DFT results

NbMo3S8, neutral Mo vacancy (site 2 of 3) in a sheet, 36-atom cell | HSE06 hybrid DFT | E_vac − EF 6.2 eV
IrNi₃Se₈, Ir_Ni[0] defect in a sheet, 36-site supercell | DFT (PBEsol) | near-Fermi-level density of states (DOS, window half-width ≈ 0.4 eV) 0.516 states/eV per atom
rhombohedral MgHf₂Rh₄Zn (space group #166) | DFT (PBEsol) (remark: doubtful) | near-Fermi-level density of states (DOS, window half-width ≈ 0.4 eV) 0.283 states/eV per atom
tetragonal Co₅Cu₂Al₇ (space group #123), Ir_Co defect (site 2 of 3), doped with 10% iridium | DFT (PBEsol) | near-Fermi-level density of states (DOS, window half-width ≈ 0.4 eV) 0.405 states/eV per atom
orthorhombic ordered PbS₀.₅Se₀.₅ (space group #69) | PET-MAD-S 1.6 (machine-learned potential) | atomic volume 28 Å3/atom
In2BiSe3S (space group C2/m) | r2SCAN meta-GGA | atomic volume 29 Å3/atom
MgZn2WO6 (space group R3), Cu substituting for Zn (3-fold site), 1 in 8 | HSE06 hybrid DFT | calculated electronic gap between occupied and empty levels 2.932 eV | total spin moment ms of the cell 1 Bohr magnetons | largest local spin magnetic moment μ_spin 0.784 Bohr magnetons
trigonal Ca₂MgO₃(112̄0) surface (space group #164), 6.5 Å thick film | DFT (PBEsol) | surface formation energy 1.5 J m⁻²
CdI2-type SiS2 (space group P-3m1), sheet, 3 layers | HISS | ionization energy 7.4 eV
rhombohedral HgGa₄As₄S(112̄0) surface (space group #160), 6.0 Å thick film | HSEsol | calculated E_gap 1.2 eV
MoRu2Si (space group P4/mmm), (110) surface, 6.0 Å film | r2SCAN+SOC | E_vac − EF 4.7 eV
cubic Y₂AuZn(1 1 0) surface (space group #225), 10.0 Å thick film | r2SCAN meta-GGA | calculated E_gap 0.0 eV